{"formula": "InGaZnO4 with an amorphous structure", "case": "In atom (bonded to 6 O at 2.08 to 2.54 Å), quenched, defect-free, sample ID 2", "xc": "HSE06 on r2SCAN geometries", "remark": "such values missed their lab check, which had only other elements; a learned potential made the glass; the sign means little, as η is near 1", "nuclear quadrupole interaction constant C_Q(¹¹⁵In) [MHz]": 124}